A C atom (bonded to 3 H and C; 1.4 Å above the adsorbate-free surface's top heavy atom) of intact adsorbed AlEt2Cl on α-cristobalite SiO2(101) with 4.9 single silanols per nm² (coverage 0.61 per nm²) was studied in r2SCAN on r2SCAN+rVV10 geometries, where its Bader charge on C in the ground state equals -0.01 e, its q_Bader(C) with the core hole (hole charge included) equals -1.09 e and its change in adsorbate Bader electron population from the ground state to the core-hole state (overestimates electron transfer) equals 0.06.
Within r2SCAN on r2SCAN+rVV10 geometries, a C atom (in C12H29N3Ta; bonded to 2 H, N and C; one of 4 alike) of the adsorbed product of the step O-H* + Ta(NtBu)(NEt2)3 → O-Ta(NtBu)(NEt2)2* + HNEt2 on amorphous HfO2 surface with OH at an areal density of 6.7 nm⁻² (adsorption density 0.84 nm⁻²) (remark: one small patch, and a learned potential made the glass; the product may have lower forms) is found to have a Bader charge on C in the ground state of 0.40 e, a q_Bader(C) with the core hole (hole charge included) of -0.71 e, a change in adsorbate Bader electron population from the ground state to the core-hole state (overestimates electron transfer) of 0.09 and a full span of initial-state C 1s XPS shifts within the set of like atoms (highest − lowest) of 0.66 eV.
A C atom (in CH3; bonded to 3 H, and to Si of the surface) of reacted HfCp2Me2 (split into C11H13FHf (with F from the slab, with no bond to the surface) and CH3 (on Si)) on β-Si3N4(0001) surface with 6.0 F and 6.0 NH per nm² (adsorption density 0.67 nm⁻²) was studied in r2SCAN on r2SCAN+rVV10 geometries (remark: other products may be lower), where its Bader charge on C in the ground state equals -0.72 e, its q_Bader(C) with the core hole (hole charge included) equals -1.42 e and its change in adsorbate Bader electron population from the ground state to the core-hole state (overestimates electron transfer) equals 0.21.